Calculated properties

Formula; Space group; Functional; Result
intermetallic Mg₅RhAu₂In₂; P4/mbm, No. 127; r2SCAN meta-GGA; ΔEf -0.38 eV/atom
CuP₄S₃I; Cmce, No. 64; r2SCAN+rVV10; "shear modulus 9.5 GPa; Young's modulus 23.6 GPa; Poisson ratio 0.24; mass per unit volume 3.14 g cm⁻³; bulk modulus under hydrostatic loading 15.1 GPa; Ranganathan–Ostoja-Starzewski anisotropy index 0.72"
intermetallic Nb₂V₃Ru; R3̄m, No. 166; r2SCAN meta-GGA; "real part ε1 of the complex permittivity for 633 nm light 4.0; absorptive part ε2 of the complex permittivity for 633 nm light 42"
LaCoRuO6; P312; r2SCAN+U; "Drude plasma frequency 1.23 eV; √⟨v_F²⟩ 1.36 ×10⁵ m/s; product of electrical resistivity ρ and carrier mean free path λ 46.2 ×10⁻¹⁶ Ω m²; lowest Drude plasma frequency 1.21 eV; plasma frequency along the direction where it is highest 1.26 eV; best-axis ρλ 43.1 ×10⁻¹⁶ Ω m²"